| formula | system | method | remark | result |
|---|---|---|---|---|
| slab model of the monoclinic Hf0.5Zr0.5O2 (001) surface (P21/c, free-standing, 8 cation layers) | hafnium and zirconium occupying alternate planes, 2 H2O added to each face of the 27 Å² cell | HSE06 on r2SCAN+rVV10 geometries | not checked against measurements; sensitive to the arrangement of H; the k-mesh can miss a band edge | electron affinity (from the bulk band edge, face with the higher vacuum level) 1.77 eV; electron affinity (from the bulk band edge, face with the lower vacuum level) 1.46 eV |
| a free-standing (100) film of 6 cation layers cut from monoclinic (P21/c) ZrO2 | at +1.5% biaxial strain, bare | r2SCAN+rVV10 | not checked against measurements; the k-mesh can miss a band edge | electron affinity (from the bulk band edge, mean of both faces) 3.74 eV |